DFT results

formula, space group, system, theory, remark, maximum zone-center phonon frequency (no LO-TO splitting) [cm-1]
Zn2HgSe2Te, Cm, +2.25% shear strain between [100] and [010], GGA-PBEsol, without LO-TO splitting, 209
InAl2Y3N6, C2/m, at the lattice parameters of Y3Sc2InN6, GGA-PBEsol, without LO-TO splitting, 637
GaNi2Pt, P4/mmm, -, MACE-MPA-0 (machine-learned potential), without LO-TO splitting, 226
CdSiPBi, I212121, -, r²SCAN, without LO-TO splitting, 413